At the r2SCAN level, a neutral missing tin atom in monoclinic SnGePbSi5 (Cm) (32-atom supercell, referenced to the pure elements) shows a defect formation enthalpy ΔH_f of 1.78 eV.

At the PBEsol level, Ba6MgPbO2 (Fm-3m) shows a ΔE_f of -1.23 eV atom⁻¹.

At the SCAN+rVV10 level, a neutral sulfur interstitial in monoclinic Cs2Cd2SPo2 (C2/m) (28-atom supercell, referenced to the pure elements) (remark: doubtful: it includes the strain energy of another functional's geometry) shows a defect formation enthalpy ΔH_f of 0.40 eV.

At the HSE06 level, monoclinic CoTi2S4 (100) (C2/m) (film 5.5 angstroms in thickness) (remark: doubtful) shows a vacuum work function of 3.13 eV.

At the r2SCAN level, trigonal TiNb2Mo6 (P-31m) shows a ΔE_f of -0.10 eV atom⁻¹.

At the HSE06+D3(BJ) level, a neutral W vacancy (site 2 of 3) in W3VS5Se3 (P3m1) (36-atom cell) shows a net spin magnetic moment per cell of 3.001 Bohr magnetons and a largest local spin magnetic moment μ_spin of 1.115 Bohr magnetons.

At the r2SCAN level, a neutral zirconium interstitial in rhombohedral Zr3N2 (R-3c) (supercell of 30 atoms) shows a density of states within about 0.4 eV of the Fermi energy of 0.462 states/eV per atom.

At the PBEsol level, orthorhombic LuTi2Ir2 (Fmmm) shows a bulk modulus B of 161 GPa.

At the HISS level, orthorhombic Ba2Cu3O5 (010) (Immm) (film 7.9 angstroms in thickness) (remark: doubtful: it includes the strain energy of another functional's geometry) shows an E_surf of 0.68 J/m².

At the MACE-MPA-0 (machine-learned potential) level, tetragonal SrHfPd2 (P4/mmm) (remark: without LO-TO splitting) shows a highest phonon wavenumber at q = 0 (without LO–TO splitting) of 141 cm^-1.

According to PBEsol, the (110) surface of Zr2Ti2N3 (C2/m) (9.0 Å film) has an E_surf of 2.69 J/m².

According to PBEsol, Pd3Au3InSb (Pm) has a density of states within about 0.4 eV of the Fermi energy of 0.421 states/eV per atom, a G_Hill of 26.05 GPa, a Hill-averaged Young's modulus of 73.95 GPa, a highest Γ-point phonon frequency of the simulation cell of 164.9 cm^-1, an energy of mixing ΔE_mix (reference states: Pd6InSb and Au6InSb, both in space group P-6m2) of -25.30 meV/atom and a Poisson's ratio (Voigt–Reuss–Hill average) of 0.419.